Computed values

We ran r2SCAN+rVV10 on In2NbS2 [R3m, #160] and found that its density ρ is 5.88 g cm⁻³, its energy relative to the most stable decomposition products is -3 meV atom⁻¹, its crystal binding energy relative to isolated atoms is 4.50 eV atom⁻¹ and its N(EF) is 0.25 per eV per atom.

We ran HSE06 hybrid DFT on cubic perovskite cesium calcium bromide [Pm-3m, #221] and found that its calculated smallest direct band-gap energy Eg,dir is 5.96 eV.

We ran r2SCAN meta-GGA on TaSiAs [P4/nmm] and found that its formation energy per atom is -0.55 eV atom⁻¹.

When Ti4GeC3 [R-3m, #166] is calculated with r2SCAN meta-GGA, the volume per atom is 11.8 Å³ per atom.